Computed values

| Crystal | Symmetry | Functional | Result |
|---|---|---|---|
| Tl3SbTe3 | P1 | r²SCAN | high-frequency dielectric constant ε_∞ (r2SCAN) 18.39 |
| tetragonal CaCuSb2 | #129 | r2SCAN+rVV10 | cell volume per atom 23.6 Å³/atom |